Relaxed structures from a DFT study of Fe on Ge's site at the perfect screw dislocation in Ge (Fd-3m)

They can include metastable forms and reference structures, such as a clean host or a free molecule. Learned potentials proposed many of the starting structures, and made any amorphous part.

The defect in the dipole's cell (FeGe575, charge -2, net moment 4 μB), relaxed in r2SCAN:
576
Lattice="21.2816 -19.7002 2.0054 20.7081 19.7002 -2.014 0 0 16.0607" pbc="T T T"
Ge 30.177 10.246 -1
Ge 27.844 9.466 -0.772
Ge 13.868 6.909 -0.662
Ge 13.87 9.368 -0.731
Ge 25.533 6.185 -0.561
Ge 16.188 10.211 -0.584
Ge 23.177 10.285 -0.565
Ge 16.181 12.672 -0.552
Ge 25.487 13.589 -0.605
Ge 18.556 6.139 -0.489
Ge 20.872 6.982 -0.479
Ge 20.858 9.443 -0.523
Ge 23.166 12.747 -0.512
Ge 18.497 13.512 -0.47
Ge 18.591 3.681 -0.344
Ge 18.469 15.972 -0.333
Ge 20.776 16.823 -0.307
Ge 20.705 19.28 -0.052
Ge 14.191 -0.475 0.049
Ge 33.669 0.333 0.015
Ge 16.45 0.379 -0.035
Ge 40.791 0.403 0.005
Ge 5.833 0.473 0.091
Ge 25.765 -3.664 0.403
Ge 14.117 -2.939 0.372
Ge 30.245 0.404 0.415
Ge 5.713 2.921 0.377
Ge 36.072 3.658 0.42
Ge 28.083 -2.822 0.529
Ge 33.78 2.778 0.598
Ge 8.046 3.672 0.629
Ge 11.827 -6.297 0.749
Ge 11.837 -3.877 0.667
Ge 8.048 6.152 0.731
Ge 30.468 -6.953 0.857
Ge 31.357 6.962 0.883
Ge 10.362 9.426 1.003
Ge 31.361 9.424 0.957
Ge 9.473 -6.992 1.086
Ge 10.362 6.958 1.088
Ge 32.775 -6.12 1.209
Ge 32.75 -3.627 1.241
Ge 29.009 6.244 1.21
Ge 12.697 10.207 1.228
Ge 29.011 3.814 1.264
Ge 26.68 10.286 1.284
Ge 26.675 12.755 1.348
Ge 7.064 -2.776 1.442
Ge 12.755 2.799 1.403
Ge 15.053 6.107 1.394
Ge 17.362 9.403 1.439
Ge 24.353 9.468 1.423
Ge 15.008 13.494 1.443
Ge 15.074 3.646 1.548
Ge 22.046 6.166 1.536
Ge 17.373 6.944 1.491
Ge 24.363 7.008 1.455
Ge 19.68 10.245 1.485
Ge 19.667 12.704 1.53
Ge 21.981 13.547 1.521
Ge 4.748 -3.642 1.566
Ge 35.089 -2.914 1.581
Ge 26.724 2.907 1.587
Ge 10.754 -0.568 1.675
Ge 19.766 2.857 1.699
Ge 22.073 3.706 1.673
Ge 21.947 16.005 1.668
Ge 35.005 -0.456 1.895
Ge 26.664 0.443 1.905
Ge 17.545 -0.453 2.033
Ge 24.398 -0.401 1.991
Ge 2.282 0.438 1.992
Ge 12.972 0.37 1.963
Ge 19.847 0.402 1.977
Ge 37.315 0.385 2.009
Ge 6.972 -0.341 2.12
Ge 20.032 -16.84 2.28
Ge 22.339 -15.986 2.301
Ge 22.245 -3.696 2.3
Ge 17.598 -2.91 2.275
Ge 24.551 -2.846 2.339
Ge 22.32 -13.526 2.435
Ge 19.962 -6.995 2.438
Ge 22.275 -6.153 2.446
Ge 15.291 -3.755 2.381
Ge 37.26 2.835 2.364
Ge 4.542 3.741 2.391
Ge 17.665 -12.75 2.481
Ge 24.635 -12.684 2.511
Ge 17.657 -10.293 2.532
Ge 24.637 -10.223 2.543
Ge 19.972 -9.453 2.484
Ge 15.303 -6.213 2.524
Ge 15.35 -13.585 2.58
Ge 26.963 -6.917 2.614
Ge 10.626 -2.894 2.614
Ge 12.986 -9.499 2.739
Ge 26.954 -9.376 2.682
Ge 12.99 -7.048 2.743
Ge 29.32 -3.638 2.674
Ge 32.555 3.673 2.685
Ge 29.3 -6.113 2.804
Ge 9.201 3.006 2.763
Ge 32.544 6.13 2.827
Ge 9.102 0.595 3.05
Ge 30.09 0.61 2.992
Ge 30.177 10.264 3.02
Ge 33.976 -7.036 3.211
Ge 8.3 -6.132 3.165
Ge 30.201 3.021 3.222
Ge 11.551 6.115 3.166
Ge 8.316 -3.657 3.286
Ge 31.641 -2.873 3.32
Ge 11.553 3.644 3.313
Ge 27.849 7.013 3.274
Ge 13.865 9.399 3.287
Ge 27.847 9.474 3.27
Ge 13.875 6.934 3.359
Ge 16.19 10.218 3.43
Ge 23.174 10.276 3.447
Ge 25.484 13.576 3.398
Ge 18.549 6.131 3.523
Ge 25.527 6.196 3.461
Ge 20.866 6.975 3.532
Ge 20.855 9.435 3.49
Ge 16.178 12.678 3.461
Ge 23.164 12.737 3.5
Ge 18.494 13.518 3.546
Ge 36.27 -3.745 3.58
Ge 3.543 -2.838 3.636
Ge 16.266 2.819 3.616
Ge 25.547 3.737 3.584
Ge 38.581 -2.906 3.698
Ge 23.241 2.891 3.703
Ge 18.579 3.67 3.667
Ge 18.466 15.979 3.686
Ge 20.773 16.826 3.713
Ge 27.963 -0.338 3.889
Ge 3.376 -0.393 3.988
Ge 21.008 -0.421 4.016
Ge 38.54 -0.447 3.954
Ge 16.312 0.372 3.986
Ge 23.29 0.436 3.98
Ge 33.978 0.382 4.029
Ge 40.84 0.403 4.004
Ge 20.699 19.281 4
Ge 13.992 -0.489 4.098
Ge 5.635 0.457 4.071
Ge 23.518 -16.808 4.28
Ge 18.864 -16.023 4.328
Ge 18.767 -3.729 4.3
Ge 21.073 -2.876 4.274
Ge 31.762 -0.563 4.318
Ge 18.793 -6.187 4.439
Ge 25.751 -3.639 4.416
Ge 14.115 -2.938 4.385
Ge 5.711 2.921 4.394
Ge 36.068 3.648 4.439
Ge 18.837 -13.562 4.466
Ge 25.808 -13.502 4.522
Ge 21.152 -12.718 4.455
Ge 21.145 -10.257 4.494
Ge 23.463 -9.415 4.535
Ge 16.479 -7.026 4.52
Ge 23.458 -6.952 4.481
Ge 28.068 -2.779 4.531
Ge 14.168 -12.777 4.635
Ge 16.482 -9.484 4.555
Ge 25.777 -6.107 4.576
Ge 11.782 -3.688 4.643
Ge 33.748 2.807 4.591
Ge 28.129 -12.685 4.694
Ge 14.168 -10.325 4.7
Ge 28.132 -10.227 4.706
Ge 7.991 3.858 4.685
Ge 11.782 -6.168 4.75
Ge 8.002 6.279 4.762
Ge 30.469 -6.979 4.881
Ge 31.354 6.964 4.897
Ge 30.461 -9.441 4.959
Ge 10.365 9.43 5.021
Ge 31.355 9.426 4.972
Ge 9.467 -6.97 5.113
Ge 10.357 6.969 5.096
Ge 32.825 -6.289 5.213
Ge 29.034 6.168 5.244
Ge 32.826 -3.866 5.277
Ge 29.038 3.698 5.336
Ge 12.697 10.209 5.271
Ge 26.661 10.312 5.299
Ge 7.073 -2.817 5.424
Ge 15.052 6.091 5.408
Ge 24.345 9.47 5.441
Ge 26.658 12.768 5.369
Ge 12.766 2.76 5.451
Ge 17.372 6.937 5.507
Ge 24.351 7.01 5.472
Ge 17.362 9.4 5.454
Ge 19.682 10.243 5.499
Ge 19.67 12.705 5.543
Ge 15.014 13.488 5.467
Ge 21.988 13.549 5.534
Ge 4.755 -3.663 5.569
Ge 35.107 -2.934 5.598
Ge 26.711 2.922 5.601
Ge 15.083 3.623 5.569
Ge 22.037 6.17 5.551
Ge 9.069 0.549 5.692
Ge 19.757 2.859 5.711
Ge 22.063 3.712 5.686
Ge 21.956 16.01 5.681
Ge 35.177 -0.47 5.948
Ge 26.807 0.471 5.895
Ge 17.537 -0.455 6
Ge 6.853 -0.39 5.987
Ge 24.497 -0.387 6.001
Ge 19.82 0.403 5.966
Ge 37.439 0.374 6.024
Ge 12.856 0.325 6.129
Ge 2.289 0.435 6.064
Ge 20.048 -16.842 6.293
Ge 22.353 -15.994 6.314
Ge 22.249 -3.688 6.318
Ge 17.588 -2.91 6.282
Ge 22.329 -13.533 6.45
Ge 15.284 -3.758 6.401
Ge 24.56 -2.835 6.365
Ge 37.275 2.82 6.372
Ge 4.54 3.739 6.404
Ge 17.659 -12.753 6.5
Ge 24.643 -12.69 6.527
Ge 17.653 -10.294 6.548
Ge 19.97 -9.452 6.503
Ge 19.963 -6.993 6.458
Ge 15.302 -6.215 6.531
Ge 22.278 -6.148 6.464
Ge 15.341 -13.592 6.604
Ge 24.636 -10.232 6.558
Ge 26.953 -6.95 6.624
Ge 9.201 2.873 6.631
Ge 12.979 -9.492 6.725
Ge 26.961 -9.416 6.691
Ge 12.98 -7.033 6.709
Ge 29.27 -3.661 6.666
Ge 32.508 3.638 6.721
Ge 29.277 -6.132 6.815
Ge 10.628 -3.021 6.777
Ge 32.523 6.112 6.839
Ge 31.72 -0.619 6.936
Ge 30.172 10.257 7.036
Ge 10.726 -0.612 7.064
Ge 8.279 -6.127 7.191
Ge 31.623 -3.03 7.208
Ge 11.529 6.11 7.175
Ge 33.977 -7.037 7.285
Ge 8.277 -3.658 7.336
Ge 11.512 3.636 7.296
Ge 27.834 7.036 7.255
Ge 13.87 9.364 7.302
Ge 27.837 9.484 7.262
Ge 30.187 2.887 7.351
Ge 13.868 6.906 7.368
Ge 16.188 10.209 7.445
Ge 25.488 13.588 7.427
Ge 18.557 6.138 7.542
Ge 25.523 6.195 7.471
Ge 20.858 9.442 7.509
Ge 23.177 10.285 7.466
Ge 16.18 12.67 7.482
Ge 23.166 12.747 7.52
Ge 36.274 -3.755 7.604
Ge 3.563 -2.843 7.644
Ge 16.286 2.826 7.644
Ge 25.54 3.738 7.608
Ge 20.872 6.982 7.553
Ge 18.496 13.51 7.562
Ge 38.579 -2.91 7.724
Ge 23.231 2.893 7.712
Ge 18.592 3.68 7.689
Ge 18.466 15.97 7.704
Ge 20.773 16.822 7.725
Ge 33.842 0.308 7.905
Ge 38.53 -0.456 8.018
Ge 3.515 -0.394 8.018
Ge 20.977 -0.421 8.009
Ge 27.836 -0.389 8.01
Ge 16.452 0.38 7.999
Ge 23.274 0.436 7.956
Ge 40.811 0.402 8.042
Ge 20.699 19.276 7.994
Ge 14.193 -0.473 8.082
Ge 5.833 0.471 8.124
Ge 23.515 -16.807 8.308
Ge 18.871 -16.023 8.337
Ge 18.758 -3.725 8.312
Ge 21.063 -2.876 8.286
Ge 30.048 0.563 8.261
Ge 25.75 -3.662 8.431
Ge 14.117 -2.937 8.404
Ge 5.712 2.919 8.409
Ge 36.065 3.617 8.441
Ge 18.84 -13.565 8.478
Ge 25.811 -13.502 8.547
Ge 21.154 -12.721 8.465
Ge 21.145 -10.263 8.508
Ge 23.461 -9.42 8.549
Ge 16.467 -7.029 8.536
Ge 23.454 -6.961 8.496
Ge 18.782 -6.186 8.454
Ge 16.473 -9.489 8.572
Ge 25.773 -6.125 8.589
Ge 28.067 -2.818 8.576
Ge 33.749 2.748 8.57
Ge 14.148 -12.775 8.652
Ge 14.146 -10.307 8.711
Ge 11.837 -3.874 8.699
Ge 8.046 3.67 8.661
Ge 28.124 -12.666 8.761
Ge 28.128 -10.212 8.753
Ge 11.827 -6.293 8.781
Ge 8.047 6.15 8.763
Ge 30.462 -6.972 8.896
Ge 31.354 6.966 8.919
Ge 30.464 -9.438 8.977
Ge 10.359 9.421 9.038
Ge 31.359 9.428 8.988
Ge 9.472 -6.984 9.121
Ge 10.361 6.954 9.119
Ge 32.783 -6.182 9.241
Ge 28.999 6.272 9.244
Ge 32.773 -3.713 9.329
Ge 28.995 3.852 9.318
Ge 12.696 10.198 9.263
Ge 26.679 10.288 9.323
Ge 12.754 2.8 9.435
Ge 15.052 6.109 9.427
Ge 26.674 12.757 9.384
Ge 7.062 -2.774 9.473
Ge 17.373 6.944 9.522
Ge 24.363 7.01 9.493
Ge 17.361 9.403 9.471
Ge 24.351 9.47 9.457
Ge 19.679 10.245 9.516
Ge 15.005 13.489 9.477
Ge 4.748 -3.643 9.599
Ge 35.099 -2.939 9.615
Ge 26.714 2.916 9.614
Ge 15.074 3.647 9.58
Ge 22.046 6.167 9.57
Ge 19.665 12.704 9.563
Ge 21.98 13.546 9.552
Ge 10.754 -0.567 9.706
Ge 19.768 2.857 9.733
Ge 22.076 3.707 9.711
Ge 21.944 16.004 9.7
Ge 34.979 -0.492 9.941
Ge 26.636 0.452 9.941
Ge 24.378 -0.397 10.019
Ge 2.277 0.435 10.029
Ge 12.972 0.372 9.995
Ge 19.849 0.403 10.017
Ge 37.295 0.364 10.027
Ge 17.547 -0.453 10.069
Ge 6.971 -0.34 10.153
Ge 20.037 -16.842 10.314
Ge 22.342 -15.987 10.333
Ge 22.239 -3.699 10.329
Ge 17.598 -2.91 10.308
Ge 15.291 -3.755 10.413
Ge 24.543 -2.844 10.372
Ge 37.247 2.814 10.398
Ge 4.539 3.739 10.423
Ge 22.32 -13.528 10.467
Ge 17.654 -12.769 10.511
Ge 24.634 -12.687 10.542
Ge 19.965 -9.462 10.515
Ge 19.957 -7.002 10.469
Ge 22.27 -6.157 10.477
Ge 15.333 -13.613 10.606
Ge 17.648 -10.307 10.561
Ge 24.634 -10.226 10.574
Ge 26.956 -6.924 10.645
Ge 15.302 -6.212 10.555
Ge 10.624 -2.893 10.645
Ge 26.95 -9.381 10.713
Ge 29.31 -3.654 10.706
Ge 32.55 3.626 10.711
Ge 12.986 -9.498 10.771
Ge 12.989 -7.047 10.775
Ge 29.29 -6.125 10.837
Ge 9.2 3.007 10.795
Ge 32.547 6.096 10.845
Ge 30.124 0.568 10.855
Ge 9.102 0.596 11.081
Ge 30.179 10.261 11.055
Ge 8.299 -6.128 11.199
Ge 30.2 2.971 11.228
Ge 11.549 6.116 11.2
Ge 33.973 -7.049 11.264
Ge 8.314 -3.654 11.319
Ge 31.627 -2.903 11.33
Ge 11.552 3.645 11.345
Ge 27.858 7.005 11.325
Ge 13.862 9.403 11.326
Ge 27.849 9.469 11.308
Ge 13.873 6.937 11.392
Ge 25.483 13.577 11.431
Ge 25.533 6.193 11.496
Ge 20.854 9.436 11.522
Ge 16.188 10.218 11.462
Ge 23.173 10.277 11.48
Ge 16.174 12.677 11.497
Ge 23.163 12.738 11.531
Ge 36.26 -3.753 11.631
Ge 16.267 2.819 11.648
Ge 25.559 3.735 11.627
Ge 18.549 6.131 11.555
Ge 20.866 6.976 11.565
Ge 18.49 13.519 11.577
Ge 38.569 -2.91 11.733
Ge 3.54 -2.838 11.668
Ge 23.251 2.89 11.74
Ge 18.581 3.671 11.7
Ge 18.459 15.98 11.72
Ge 20.767 16.827 11.743
Ge 28 -0.337 11.874
Ge 38.487 -0.455 12.008
Ge 3.375 -0.393 12.023
Ge 16.312 0.372 12.02
Ge 23.311 0.435 12.029
Ge 40.8 0.395 12.041
Ge 20.684 19.281 12.027
Ge 13.992 -0.489 12.13
Ge 21.022 -0.42 12.056
Ge 33.886 0.318 12.059
Ge 5.634 0.459 12.103
Ge 23.516 -16.811 12.314
Ge 18.77 -3.731 12.332
Ge 21.077 -2.877 12.307
Ge 31.652 -0.624 12.291
Ge 18.852 -16.034 12.356
Ge 25.757 -3.637 12.438
Ge 14.114 -2.938 12.417
Ge 5.71 2.923 12.425
Ge 18.831 -13.572 12.497
Ge 21.147 -12.723 12.485
Ge 21.142 -10.262 12.525
Ge 16.478 -7.031 12.55
Ge 23.458 -6.954 12.51
Ge 18.792 -6.19 12.47
Ge 36.047 3.627 12.471
Ge 25.806 -13.504 12.553
Ge 16.479 -9.492 12.586
Ge 23.46 -9.417 12.565
Ge 25.776 -6.106 12.606
Ge 28.072 -2.775 12.563
Ge 33.733 2.761 12.628
Ge 14.164 -12.793 12.664
Ge 28.127 -12.687 12.725
Ge 14.165 -10.337 12.728
Ge 28.129 -10.23 12.738
Ge 11.781 -3.688 12.674
Ge 7.99 3.86 12.716
Ge 11.782 -6.168 12.782
Ge 8.001 6.281 12.793
Ge 30.461 -6.982 12.919
Ge 31.368 6.938 12.927
Ge 30.455 -9.441 12.99
Ge 31.36 9.407 12.997
Ge 9.467 -6.971 13.144
Ge 10.355 6.974 13.127
Ge 10.363 9.435 13.053
Ge 32.809 -6.275 13.25
Ge 32.782 -3.855 13.336
Ge 29.059 6.117 13.277
Ge 12.691 10.224 13.307
Ge 26.664 10.308 13.333
Ge 29.083 3.63 13.388
Ge 15.05 6.093 13.44
Ge 26.659 12.766 13.401
Ge 7.071 -2.815 13.454
Ge 12.765 2.761 13.481
Ge 17.371 6.938 13.538
Ge 24.356 7.007 13.506
Ge 17.361 9.401 13.485
Ge 24.347 9.467 13.472
Ge 19.681 10.244 13.529
Ge 15.008 13.492 13.5
Ge 4.753 -3.662 13.6
Ge 35.071 -2.942 13.638
Ge 26.738 2.908 13.638
Ge 15.081 3.625 13.599
Ge 22.04 6.169 13.582
Ge 19.669 12.706 13.572
Ge 21.987 13.55 13.564
Ge 9.07 0.551 13.723
Ge 19.761 2.858 13.743
Ge 22.069 3.71 13.719
Ge 21.955 16.012 13.709
Ge 26.895 0.461 13.936
Ge 17.542 -0.456 14.031
Ge 6.853 -0.387 14.017
Ge 24.56 -0.388 14.04
Ge 19.827 0.402 14.001
Ge 35.032 -0.491 14.051
Ge 2.279 0.436 14.092
Ge 37.33 0.357 14.072
Ge 12.854 0.326 14.159
Ge 20.033 -16.849 14.326
Ge 22.341 -15.999 14.343
Ge 22.261 -3.686 14.348
Ge 17.591 -2.911 14.312
Ge 15.286 -3.76 14.431
Ge 24.576 -2.838 14.396
Ge 37.251 2.812 14.414
Ge 4.537 3.741 14.434
Ge 22.324 -13.538 14.48
Ge 17.653 -12.762 14.53
Ge 19.969 -9.455 14.533
Ge 19.965 -6.994 14.488
Ge 22.282 -6.148 14.494
Ge 15.335 -13.608 14.635
Ge 24.638 -12.693 14.557
Ge 17.652 -10.3 14.579
Ge 24.634 -10.234 14.587
Ge 15.302 -6.218 14.561
Ge 26.957 -9.414 14.72
Ge 12.98 -7.039 14.738
Ge 26.958 -6.948 14.651
Ge 29.314 -3.638 14.681
Ge 9.201 2.875 14.661
Ge 12.98 -9.499 14.755
Ge 29.274 -6.109 14.845
Ge 10.627 -3.021 14.808
Fe 31.766 -0.424 14.796
Ge 32.531 3.611 14.777
Ge 32.534 6.089 14.873
Ge 10.725 -0.612 15.094
Ge 8.279 -6.128 15.222
Ge 31.614 -2.78 15.19
Ge 11.529 6.112 15.205
Ge 33.965 -7.018 15.321
Ge 11.512 3.637 15.327
Ge 27.849 7.011 15.28
Ge 8.275 -3.658 15.364
Ge 30.242 2.755 15.402
Ge 36.263 -3.751 15.634
Ge 25.553 3.726 15.638
Ge 3.561 -2.841 15.672
Ge 16.285 2.825 15.673
Ge 23.241 2.888 15.743
Ge 38.568 -2.907 15.755
Ge 38.503 -0.451 16.037
Ge 3.514 -0.392 16.043
Ge 20.997 -0.421 16.038
Ge 23.303 0.43 15.983
Ge 27.953 -0.38 16.079
Ge 23.51 -16.806 16.337
Ge 18.763 -3.724 16.342
Ge 21.071 -2.875 16.315
Ge 18.851 -16.031 16.368
Ge 18.835 -13.57 16.509
Ge 21.149 -12.724 16.494
Ge 21.145 -10.264 16.538
Ge 23.457 -6.961 16.527
Ge 18.785 -6.184 16.483
Ge 25.81 -13.5 16.576
Ge 16.476 -9.488 16.602
Ge 23.461 -9.42 16.578
Ge 16.47 -7.029 16.566
Ge 25.777 -6.125 16.616
Ge 14.151 -12.777 16.683
Ge 14.149 -10.309 16.741
Ge 28.123 -12.661 16.792
Ge 28.13 -10.206 16.782
Ge 30.465 -9.423 17.007
